DFT results

HSE06+D3(BJ) predicts that NbPt4Se8Te2 (P3m1, trigonal) (+0.8% biaxial strain in the (0001) plane) has a calculated VBM–CBM gap of 0.00 eV.
optPBE-vdW predicts that Mg2Y3 (P4/mmm, tetragonal) (remark: doubtful) has a refractive index at 193 nm of 0.651.
PBEsol+DMFT gives CaFeOTe (P21/m, monoclinic) (+2% biaxial strain in the (001) plane) a largest long-lived d-shell local moment in the paramagnetic state of 3.774 Bohr magnetons and a maximum equal-time d-shell moment of 3.808 Bohr magnetons.
DFT-PBEsol predicts that RbK2Cu3P2 (R-3m, rhombohedral) (+2.25% uniaxial strain along [11-20]) has a hole effective mass (harmonic mean over directions) of 0.740 m_0, a strain energy per atom of 1.099 meV per atom and a σ (uniaxial, tension positive) of 0.671 GPa.
DFT-r2SCAN gives KP3O8 (C2/m, monoclinic) a mean atomic volume of 12.2 Å³ per atom.
DFT (LDA) predicts that RbCuF6 (R-3) (remark: without LO-TO splitting) has an ω_max(Γ) of 636 cm^-1.
DFT-PBEsol predicts that Si3TeO8 (C2) (on the lattice of TeSe3O8) (remark: doubtful) has a hole effective mass (harmonic mean over directions) of 1.729 m_0.
r2SCAN+rVV10 predicts that La4Ga3FeO12 (P-1, triclinic) has a mean atomic volume of 11.8 Å³ per atom.
DFT-PBEsol predicts that UPd2Al3 (P6/mmm, hexagonal) (remark: not the ground state) has a formation energy from the elements of -0.52 eV per atom.
DFT-PBEsol predicts that CsNaLiSb (P21/m, monoclinic) has a mean atomic volume of 37.2 Å³ per atom.
DFT (LDA) gives MgAgCl3 (P21/m, monoclinic) (remark: doubtful: it includes the strain energy of another functional's geometry) a formation energy from the elements of -1.41 eV per atom.
DFT-PBEsol gives BaPtN (P42/mmc) (+4.5% shear strain between [100] and [001]) a near-Fermi-level density of states (DOS, window half-width ≈ 0.2 eV) of 0.283 states/eV per atom, a strain energy per atom of 4.338 meV per atom and a shear stress τ of 1.519 GPa.
DFT-r2SCAN gives Sc2AgGa2 (P4/mbm) a mean atomic volume of 18.9 Å³ per atom.
rVV10 predicts that SnBrI (Pnma, orthorhombic) has an average electron effective mass of 0.41 m_0.
DFT-r2SCAN predicts that Nb5Ni2 (I4/mmm) (at 4 GPa) has a mean atomic volume of 15.6 Å³ per atom.
DFT-HSE06 predicts that Na3MoO4 (I-42m) has a calculated VBM–CBM gap of 1.94 eV.
DFT-r2SCAN predicts that MnFe5CoGe (P2/m, monoclinic) (+2% biaxial strain in the (100) plane) has a maximum first-shell Mn–neighbour separation r_max of 2.962 angstrom and a (100) out-of-plane strain of -0.865 %.
MACE-MPA-0 (machine-learned potential) gives NiIn4Ag (P4/mmm, tetragonal) a formation energy from the elements of 0.01 eV per atom.
DFT-PBEsol predicts that CaYPd5AsP (P4mm, tetragonal) has a mean atomic volume of 16.9 Å³ per atom.
DFT-r2SCAN predicts that YPtNi3Pd (Imma, orthorhombic) has a formation energy from the elements of -0.46 eV per atom.
DFT-r2SCAN gives ordered FrBr0.2Cl0.2I0.6 (P1, triclinic) (Cm order with 42% unlike pairs) a mean atomic volume of 56.4 Å³ per atom.
MACE-MPA-0 (machine-learned potential) predicts that Mn2Fe3Ni5 (P4/mmm, tetragonal) has a lowest q = 0 optical phonon frequency ν_opt (minus sign if imaginary) of 66.58 cm^-1.
DFT (LDA) predicts that InScN2 (P-3m1) (P-3m1 order with 50% unlike pairs) has a calculated VBM–CBM gap of 1.13 eV.
DFT (LDA) predicts that Pb3MoO6 (C2/m) has a hole effective mass (harmonic mean over directions) of 0.607 m_0.
r2SCAN+D3(BJ) predicts that AgAu3Bi4O8 (R-3m, rhombohedral) has a hole effective mass (harmonic mean over directions) of 1.048 m_0.
DFT (LDA) gives Ca4Ni4Si3Ge (R3) (+4.5% biaxial strain in the (0001) plane) a near-Fermi-level density of states (DOS, window half-width ≈ 0.4 eV) of 0.426 states/eV per atom.
MACE-MPA-0 (machine-learned potential) predicts that ordered K0.5Na0.5TlCl4 (I-4, tetragonal) (-3% uniaxial strain along [100]) has a strain energy per atom of 1.160 meV per atom and a σ (uniaxial, tension positive) of -0.378 GPa.
OFR2 gives ordered Ge0.5625Si0.4375 (P3m1, trigonal) (remark: doubtful: it includes the strain energy of another functional's geometry) a formation energy from the elements of 0.02 eV per atom.
BEEF-vdW gives Mg6MnO8 (Fm-3m) (-0.5% uniaxial strain along [001]) a maximum site-projected spin moment of 2.814 Bohr magnetons, a strain energy per atom of 0.201 meV per atom and a σ (uniaxial, tension positive) of -1.055 GPa.
SOGGA gives Fe3Ir4 (I4/mmm, tetragonal) a calculated VBM–CBM gap of 0.00 eV.
DFT-HSE06 gives Co4Si (I4/m) (no spin) a calculated VBM–CBM gap of 0.00 eV.
vdW-DF-C09 gives CF4 (C2/c, monoclinic) (at 4 GPa) a calculated minimum direct band gap of 10.30 eV.